Computed values

DD-PBE0 on HSE06 geometries run on Ge, (N_Ge + Al_Ge) complex, at the measured lattice, charge -1, spin 1/2, about Cs symmetry, nucleus: Ge with 4 Ge at 2.45 Å, 6.22 Å from the atom with the most spin (remark: this charge is never the stable one; the isotropic part lacks core polarization) finished: isotropic ⁷³Ge hyperfine coupling a = -11.7 MHz, axial ⁷³Ge hyperfine coupling b (A∥ = a + 2b) = -0.87 MHz